* Au1 Hg1 Sc1 (space group P-62m): DFT-LDA (remark: doubtful: it includes the strain energy of another functional's geometry) formation enthalpy -0.6 eV atom⁻¹
* I6 Na2 Pd1 (space group R-3): r2SCAN+D3(BJ) formation enthalpy -1.0 eV atom⁻¹
* Al5 Co2 Cu2 Pt1 (space group C2/m): TM (remark: doubtful: it includes the strain energy of another functional's geometry) formation enthalpy -0.4 eV atom⁻¹
* C2 N4 O4 Te3 (space group C2/c): rVV10 formation enthalpy 0.4 eV atom⁻¹